Relaxed structures from a DFT study of As on Ga's site at the P core of the Lomer edge dislocation in GaP (F-43m)

They can include metastable forms and reference structures, such as a clean host or a free molecule. Learned potentials proposed many of the starting structures, and made any amorphous part.

The defect in the dipole's cell (AsGa279P280, charge -2), relaxed in r2SCAN:
560
Lattice="19.1433 -19.3605 -1.9294 19.1434 19.3605 1.9258 0 0 15.4207" pbc="T T T"
Ga 19.134 -17.299 -0.002
P 17.322 -15.87 -0.002
P 21.16 -15.924 -0.002
Ga 19.642 -11.775 -0.001
Ga 23.483 -11.813 -0.002
Ga 15.89 -11.674 -0.001
Ga 12.118 -11.521 -0.001
P 25.484 -10.472 -0.002
P 21.583 -10.397 -0.001
P 10.181 -10.265 -0.001
P 14.054 -10.271 -0.001
P 17.806 -10.34 -0.001
Ga 8.296 -6.409 0
Ga 12.122 -6.414 0
Ga 15.882 -6.304 0
Ga 19.612 -6.215 0
Ga 23.469 -6.213 -0.004
Ga 27.391 -6.147 -0.008
Ga 31.314 -6.144 -0.006
P 10.21 -5.156 0
P 6.46 -5.016 0
P 13.96 -5.023 0
P 17.673 -4.837 0.002
P 21.492 -4.828 0.001
P 25.379 -4.794 -0.007
P 33.334 -4.773 -0.003
P 29.365 -4.691 -0.009
Ga 9.009 -1.182 0
Ga 11.434 -1.184 0
Ga 5.323 -0.785 0
Ga 15.133 -0.782 0.001
Ga 1.458 -0.709 0.001
Ga 19.044 -0.673 0.014
Ga 35.849 -0.666 -0.001
Ga 23.012 -0.627 0.019
Ga 31.884 -0.58 0.001
P 18.773 -18.647 1.926
Ga 21.378 -14.557 1.925
Ga 17.556 -14.51 1.924
P 23.391 -13.211 1.925
P 19.522 -13.145 1.925
P 15.805 -13.001 1.924
Ga 10.195 -8.971 1.925
Ga 14.059 -8.972 1.925
Ga 17.821 -8.996 1.926
Ga 21.599 -9.002 1.925
Ga 25.485 -9.035 1.925
P 8.268 -7.699 1.927
P 12.132 -7.708 1.926
P 15.942 -7.628 1.926
P 19.692 -7.593 1.926
P 23.534 -7.624 1.925
P 27.42 -7.584 1.925
Ga 10.217 -3.876 1.927
Ga 6.583 -3.707 1.927
Ga 13.856 -3.709 1.927
Ga 17.507 -3.467 1.926
Ga 21.35 -3.434 1.926
Ga 25.288 -3.384 1.925
Ga 33.456 -3.371 1.925
Ga 29.329 -3.25 1.925
P 8.461 -2.422 1.927
P 11.976 -2.426 1.927
P 4.919 -2.124 1.928
P 15.523 -2.128 1.926
P 19.336 -2.058 1.926
P 23.227 -2.045 1.925
P 27.229 -1.982 1.925
P 35.543 -2.032 1.924
P 31.53 -1.941 1.925
Ga 7.856 1.833 1.927
Ga 12.566 1.829 1.927
Ga 3.868 2.014 1.928
Ga 16.532 2.028 1.927
Ga 20.383 2.148 1.927
Ga 34.468 2.125 1.924
As 23.644 2.338 1.929
Ga 27.487 2.399 1.925
Ga 30.895 2.587 1.925
P 10.202 2.977 1.927
P 5.977 3.324 1.927
P 14.42 3.336 1.927
P 18.345 3.482 1.928
P 25.529 3.67 1.926
P 32.863 3.766 1.924
P 21.925 3.873 1.927
P 29.141 4.033 1.925
Ga 8.261 7.405 1.927
Ga 12.138 7.407 1.927
Ga 16.051 7.564 1.927
Ga 19.866 7.634 1.926
Ga 23.625 7.697 1.926
Ga 27.382 7.836 1.925
P 10.201 8.867 1.927
P 14.054 8.901 1.927
P 17.934 9.006 1.927
P 21.721 9.045 1.926
P 25.463 9.105 1.926
Ga 19.957 13.149 1.926
Ga 23.684 13.059 1.926
Ga 16.093 13.161 1.926
P 18.08 14.54 1.926
P 21.897 14.528 1.926
Ga 12.115 -11.529 3.841
P 10.181 -10.27 3.847
P 14.051 -10.275 3.848
Ga 19.044 -0.674 3.839
Ga 35.849 -0.665 3.85
Ga 23.012 -0.628 3.832
Ga 31.883 -0.579 3.848
P 16.937 0.677 3.847
P 20.871 0.763 3.821
P 24.882 0.756 3.805
P 30.437 1.284 3.847
Ga 25.579 5.04 3.836
Ga 33.005 5.086 3.848
Ga 29.284 5.322 3.826
P 27.353 6.537 3.84
P 31.225 6.54 3.84
Ga 19.152 -17.301 3.853
P 17.347 -15.87 3.853
P 21.171 -15.924 3.853
Ga 19.643 -11.776 3.852
Ga 23.484 -11.813 3.852
Ga 15.89 -11.675 3.851
P 25.485 -10.472 3.852
P 21.584 -10.397 3.852
P 17.806 -10.341 3.852
Ga 8.297 -6.409 3.854
Ga 12.122 -6.414 3.853
Ga 15.882 -6.305 3.852
Ga 19.612 -6.215 3.852
Ga 23.469 -6.213 3.854
Ga 27.391 -6.147 3.859
Ga 31.314 -6.143 3.857
P 10.211 -5.157 3.854
P 6.462 -5.015 3.854
P 13.961 -5.023 3.853
P 17.673 -4.838 3.85
P 21.492 -4.828 3.85
P 25.379 -4.794 3.857
P 33.334 -4.772 3.854
P 29.365 -4.69 3.86
Ga 9.01 -1.182 3.853
Ga 11.435 -1.184 3.854
Ga 5.324 -0.785 3.854
Ga 15.134 -0.783 3.853
Ga 1.458 -0.709 3.854
Ga 26.776 -0.732 3.937
P 7.428 0.515 3.855
P 13.012 0.513 3.853
P 3.513 0.666 3.855
P 34.024 0.784 3.851
P 28.205 1.189 3.869
Ga 10.201 4.444 3.855
Ga 6.14 4.709 3.854
Ga 14.256 4.717 3.856
Ga 18.139 4.834 3.864
Ga 21.859 4.991 3.947
P 8.238 5.958 3.855
P 12.157 5.963 3.856
P 16.129 6.174 3.859
P 19.923 6.329 3.899
P 23.69 6.398 3.871
Ga 10.204 10.314 3.855
Ga 14.064 10.332 3.856
Ga 17.94 10.385 3.859
Ga 21.724 10.376 3.858
Ga 25.482 10.398 3.852
P 23.605 11.746 3.854
P 12.137 11.782 3.855
P 16.01 11.76 3.856
P 19.858 11.784 3.856
Ga 18.261 15.915 3.854
Ga 22.09 15.885 3.854
P 20.267 17.3 3.854
Ga 24.214 2.049 5.696
Ga 27.675 2.533 5.748
P 18.776 -18.647 5.781
Ga 21.384 -14.557 5.78
Ga 17.567 -14.51 5.78
P 23.396 -13.212 5.78
P 19.53 -13.144 5.78
P 15.819 -12.998 5.781
Ga 10.197 -8.975 5.776
Ga 14.059 -8.977 5.776
Ga 17.821 -8.997 5.779
Ga 21.597 -9.005 5.78
Ga 25.483 -9.041 5.781
P 8.274 -7.697 5.783
P 12.133 -7.71 5.778
P 15.941 -7.629 5.778
P 19.691 -7.593 5.778
P 23.532 -7.628 5.78
P 27.419 -7.592 5.782
Ga 10.217 -3.877 5.781
Ga 6.583 -3.707 5.781
Ga 13.853 -3.712 5.781
Ga 17.501 -3.468 5.773
Ga 21.335 -3.438 5.773
Ga 25.262 -3.399 5.796
Ga 33.46 -3.368 5.779
Ga 29.364 -3.287 5.819
P 8.461 -2.422 5.78
P 11.975 -2.426 5.782
P 4.92 -2.122 5.782
P 15.518 -2.129 5.78
P 19.326 -2.051 5.767
P 23.201 -2.034 5.768
P 27.242 -2.032 5.835
P 35.546 -2.029 5.778
P 31.536 -1.938 5.78
Ga 7.86 1.833 5.782
Ga 12.576 1.828 5.78
Ga 3.876 2.013 5.782
Ga 16.557 2.017 5.775
Ga 20.426 2.072 5.759
Ga 34.506 2.116 5.776
Ga 30.977 2.563 5.767
P 10.208 2.976 5.781
P 5.983 3.324 5.782
P 14.438 3.33 5.78
P 18.393 3.451 5.777
P 22.222 3.503 5.766
P 25.742 3.755 5.779
P 32.92 3.766 5.778
P 29.318 4.099 5.771
Ga 8.262 7.405 5.782
Ga 12.14 7.407 5.784
Ga 16.053 7.563 5.789
Ga 19.854 7.653 5.823
Ga 23.64 7.711 5.793
Ga 27.382 7.829 5.766
P 10.202 8.866 5.782
P 14.055 8.901 5.785
P 17.926 9.018 5.802
P 21.724 9.047 5.791
P 25.474 9.115 5.785
Ga 23.686 13.06 5.781
Ga 16.093 13.162 5.784
Ga 19.958 13.15 5.784
P 18.081 14.541 5.782
P 21.898 14.529 5.782
Ga 19.155 -17.302 7.709
P 17.35 -15.87 7.709
P 21.173 -15.923 7.708
Ga 19.645 -11.776 7.708
Ga 23.485 -11.816 7.708
Ga 15.896 -11.673 7.709
Ga 12.13 -11.518 7.71
P 25.487 -10.478 7.707
P 21.585 -10.398 7.707
P 10.195 -10.258 7.71
P 14.063 -10.266 7.71
P 17.811 -10.338 7.709
Ga 8.3 -6.407 7.71
Ga 12.121 -6.42 7.709
Ga 15.879 -6.308 7.706
Ga 19.606 -6.219 7.706
Ga 23.457 -6.226 7.711
Ga 27.386 -6.163 7.715
Ga 31.326 -6.164 7.722
P 10.214 -5.155 7.709
P 6.465 -5.013 7.71
P 13.958 -5.026 7.708
P 17.669 -4.837 7.703
P 21.486 -4.831 7.703
P 25.368 -4.809 7.716
P 33.331 -4.769 7.708
P 29.373 -4.725 7.73
Ga 9.006 -1.184 7.709
Ga 11.43 -1.186 7.71
Ga 5.324 -0.785 7.71
Ga 15.116 -0.789 7.708
Ga 1.46 -0.71 7.71
Ga 18.985 -0.71 7.703
Ga 22.871 -0.683 7.7
Ga 35.853 -0.668 7.707
Ga 26.796 -0.616 7.703
Ga 31.895 -0.584 7.705
P 7.428 0.515 7.71
P 13.005 0.512 7.709
P 3.514 0.666 7.71
P 16.919 0.668 7.705
P 20.803 0.719 7.697
P 24.679 0.781 7.696
P 34.029 0.785 7.706
P 28.215 1.279 7.704
P 30.455 1.29 7.705
Ga 10.209 4.442 7.709
Ga 6.145 4.708 7.709
Ga 14.274 4.711 7.709
Ga 18.175 4.81 7.707
Ga 21.979 4.844 7.697
Ga 25.643 5.076 7.701
Ga 33.022 5.086 7.705
Ga 29.327 5.346 7.699
P 8.244 5.956 7.709
P 12.17 5.958 7.709
P 16.159 6.158 7.709
P 20.016 6.238 7.711
P 23.716 6.373 7.71
P 27.4 6.564 7.706
P 31.26 6.561 7.704
Ga 10.207 10.309 7.712
Ga 14.068 10.328 7.713
Ga 17.939 10.392 7.725
Ga 21.73 10.382 7.714
Ga 25.489 10.402 7.712
P 23.611 11.749 7.711
P 12.141 11.776 7.713
P 16.009 11.765 7.717
P 19.861 11.786 7.713
Ga 18.262 15.918 7.708
Ga 22.091 15.887 7.708
P 20.268 17.302 7.708
P 18.776 -18.647 9.637
Ga 21.384 -14.557 9.636
Ga 17.567 -14.51 9.637
P 23.396 -13.212 9.636
P 19.529 -13.144 9.636
P 15.819 -12.998 9.638
Ga 10.197 -8.974 9.643
Ga 14.06 -8.974 9.641
Ga 17.82 -8.996 9.638
Ga 21.592 -9.008 9.636
Ga 25.481 -9.048 9.636
P 8.274 -7.696 9.636
P 12.133 -7.709 9.64
P 15.942 -7.626 9.639
P 19.69 -7.592 9.637
P 23.528 -7.636 9.636
P 27.418 -7.604 9.635
Ga 10.214 -3.877 9.638
Ga 6.582 -3.707 9.638
Ga 13.848 -3.714 9.637
Ga 17.487 -3.479 9.636
Ga 21.31 -3.458 9.636
Ga 25.239 -3.399 9.636
Ga 33.46 -3.373 9.636
Ga 29.343 -3.266 9.636
P 8.459 -2.422 9.637
P 11.972 -2.427 9.638
P 4.92 -2.122 9.638
P 15.511 -2.13 9.636
P 19.307 -2.064 9.636
P 23.168 -2.046 9.636
P 27.168 -1.959 9.636
P 35.544 -2.03 9.635
P 31.533 -1.937 9.636
Ga 7.861 1.832 9.637
Ga 12.575 1.828 9.637
Ga 3.878 2.013 9.638
Ga 16.555 2.012 9.636
Ga 20.417 2.053 9.636
Ga 24.186 2.09 9.636
Ga 34.509 2.116 9.635
Ga 27.685 2.555 9.636
Ga 30.984 2.565 9.636
P 10.21 2.976 9.637
P 5.984 3.324 9.637
P 14.44 3.327 9.637
P 18.393 3.443 9.637
P 22.208 3.497 9.637
P 25.749 3.766 9.636
P 32.927 3.768 9.635
P 29.333 4.11 9.636
Ga 8.266 7.4 9.637
Ga 12.149 7.401 9.636
Ga 16.072 7.552 9.635
Ga 19.9 7.597 9.637
Ga 23.644 7.692 9.636
Ga 27.401 7.844 9.636
P 10.208 8.859 9.636
P 14.071 8.888 9.634
P 17.961 8.985 9.637
P 21.736 9.037 9.636
P 25.477 9.105 9.636
Ga 23.688 13.065 9.636
Ga 16.09 13.17 9.637
Ga 19.96 13.156 9.637
P 18.081 14.544 9.636
P 21.9 14.533 9.636
Ga 31.328 -6.166 11.548
P 29.374 -4.726 11.541
Ga 17.941 10.392 11.549
Ga 19.152 -17.301 11.565
P 17.347 -15.87 11.564
P 21.171 -15.924 11.564
Ga 19.641 -11.777 11.565
Ga 23.482 -11.816 11.564
Ga 15.89 -11.674 11.567
Ga 12.116 -11.528 11.578
P 25.484 -10.478 11.565
P 21.582 -10.399 11.565
P 10.181 -10.269 11.572
P 14.052 -10.273 11.57
P 17.806 -10.34 11.565
Ga 8.296 -6.41 11.566
Ga 12.122 -6.414 11.566
Ga 15.881 -6.304 11.568
Ga 19.606 -6.218 11.567
Ga 23.458 -6.226 11.56
Ga 27.387 -6.163 11.556
P 10.21 -5.157 11.566
P 6.462 -5.015 11.566
P 13.959 -5.023 11.566
P 17.671 -4.835 11.57
P 21.486 -4.831 11.569
P 25.369 -4.809 11.555
P 33.336 -4.775 11.561
Ga 9.006 -1.184 11.565
Ga 11.43 -1.186 11.566
Ga 5.324 -0.785 11.566
Ga 15.116 -0.789 11.565
Ga 1.46 -0.71 11.566
Ga 18.985 -0.71 11.57
Ga 22.871 -0.683 11.572
Ga 35.854 -0.668 11.563
Ga 26.797 -0.616 11.568
Ga 31.895 -0.584 11.566
P 7.428 0.515 11.565
P 13.006 0.512 11.565
P 3.514 0.666 11.566
P 16.919 0.668 11.567
P 20.803 0.719 11.575
P 24.68 0.781 11.577
P 34.029 0.784 11.563
P 28.215 1.279 11.567
P 30.455 1.29 11.567
Ga 10.209 4.441 11.565
Ga 6.145 4.707 11.565
Ga 14.274 4.71 11.565
Ga 18.175 4.81 11.565
Ga 21.98 4.843 11.577
Ga 25.643 5.076 11.571
Ga 33.023 5.087 11.565
Ga 29.327 5.346 11.572
P 8.244 5.955 11.565
P 12.17 5.957 11.564
P 16.159 6.158 11.564
P 20.017 6.237 11.562
P 23.716 6.373 11.562
P 27.401 6.564 11.566
P 31.26 6.561 11.566
Ga 10.209 10.3 11.564
Ga 14.077 10.314 11.561
Ga 21.731 10.382 11.558
Ga 25.489 10.402 11.559
P 23.611 11.75 11.561
P 12.154 11.752 11.563
P 16.011 11.762 11.557
P 19.862 11.786 11.56
Ga 18.262 15.917 11.565
Ga 22.091 15.887 11.565
P 20.268 17.301 11.564
P 27.243 -2.032 13.436
P 18.773 -18.648 13.492
Ga 21.377 -14.557 13.492
Ga 17.556 -14.51 13.493
P 23.391 -13.212 13.492
P 19.521 -13.145 13.492
P 15.805 -13 13.494
Ga 10.195 -8.971 13.495
Ga 14.059 -8.972 13.494
Ga 17.82 -8.996 13.493
Ga 21.596 -9.005 13.492
Ga 25.482 -9.041 13.49
P 8.267 -7.699 13.494
P 12.132 -7.708 13.494
P 15.941 -7.627 13.494
P 19.69 -7.593 13.494
P 23.531 -7.628 13.492
P 27.419 -7.592 13.489
Ga 10.216 -3.877 13.493
Ga 6.582 -3.708 13.494
Ga 13.854 -3.71 13.494
Ga 17.502 -3.467 13.5
Ga 21.335 -3.438 13.499
Ga 25.262 -3.399 13.476
Ga 33.462 -3.372 13.49
Ga 29.365 -3.288 13.452
P 8.46 -2.422 13.494
P 11.974 -2.426 13.493
P 4.919 -2.123 13.494
P 15.518 -2.127 13.494
P 19.327 -2.05 13.506
P 23.201 -2.034 13.504
P 35.546 -2.031 13.491
P 31.538 -1.941 13.49
Ga 7.86 1.833 13.493
Ga 12.576 1.828 13.494
Ga 3.876 2.013 13.494
Ga 16.557 2.017 13.498
Ga 20.425 2.073 13.513
Ga 34.506 2.116 13.493
Ga 27.676 2.533 13.523
Ga 30.977 2.563 13.503
P 10.209 2.976 13.493
P 5.983 3.324 13.493
P 14.439 3.33 13.494
P 18.393 3.451 13.497
P 22.223 3.502 13.508
P 25.742 3.755 13.493
P 32.921 3.766 13.493
P 29.319 4.099 13.5
Ga 8.262 7.4 13.493
Ga 12.142 7.403 13.491
Ga 16.057 7.559 13.487
Ga 19.854 7.653 13.451
Ga 23.641 7.711 13.48
Ga 27.382 7.829 13.506
P 10.203 8.86 13.493
P 14.06 8.893 13.492
P 17.927 9.017 13.471
P 21.725 9.046 13.481
P 25.474 9.115 13.486
Ga 23.686 13.06 13.491
Ga 16.096 13.16 13.489
Ga 19.959 13.15 13.49
P 18.081 14.541 13.491
P 21.898 14.529 13.491
Ga 24.215 2.048 13.577
Ga 26.777 -0.731 15.334
Ga 21.859 4.991 15.326
P 7.427 0.515 15.421
P 13.012 0.513 15.421
P 3.513 0.666 15.421
P 16.937 0.677 15.427
P 34.024 0.784 15.418
P 28.206 1.189 15.402
P 30.438 1.283 15.423
Ga 10.201 4.443 15.421
Ga 6.14 4.708 15.421
Ga 14.256 4.716 15.419
Ga 18.14 4.832 15.411
Ga 25.579 5.04 15.436
Ga 33.005 5.086 15.422
Ga 29.284 5.322 15.445
P 8.238 5.956 15.421
P 12.158 5.961 15.42
P 16.131 6.172 15.417
P 19.923 6.329 15.375
P 23.69 6.398 15.402
P 27.353 6.537 15.431
P 31.225 6.541 15.43
Ga 10.206 10.309 15.418
Ga 14.067 10.327 15.418
Ga 17.941 10.384 15.415
Ga 21.724 10.376 15.415
Ga 25.482 10.398 15.42
P 23.605 11.746 15.418
P 12.141 11.775 15.417
P 16.011 11.759 15.418
P 19.858 11.783 15.417
Ga 18.263 15.915 15.42
Ga 22.09 15.885 15.42
P 20.268 17.3 15.42
P 20.87 0.764 15.452
P 24.883 0.756 15.469
